Simulation summary

With r2SCAN on a learned potential's paths, we obtain for Ba migration by the vacancy mechanism in BaTi2O5 (C2/m) (charge: 2, path: the easiest) a migration barrier of 2.71 eV.
With DFT-HSE06, we obtain for diffusion of interstitial Cl in cubic calcium fluoride (Fm-3m) (fluorite-type, q=-1) (remark: In r2SCAN a form with the displaced host atom further from the guest, or the host further rearranged, lies up to 0.5 eV below the lowest compact form; The lowest form's or the saddle's largest moves, in the smaller cell and then in HSE06, add up to over 0.8 Å, so HSE06's value is less sure) a migration barrier (in all three dimensions) of 0.47 eV.